When fluorite CaF<sub>2</sub> (+1.5% strain applied along the [110] axis) is calculated with DFT (LDA), the calculated energy gap is 6.9 eV. In the lab, unstrained CaF2 (Fm-3m) shows a band gap of 12.6 eV.

When Mo [Im-3m] (-1% strain applied along the [110] axis) is calculated with DFT-PBEsol, the total EPC strength λ is 0.425 and the electron mean free path (EMFP) at 300 K is 12.88 nm. Experimentally, unstrained Mo (bcc, Im-3m) has an electron–phonon coupling constant of 0.41 (by McMillan's formula, from McMillan equation with mu* = 0.13).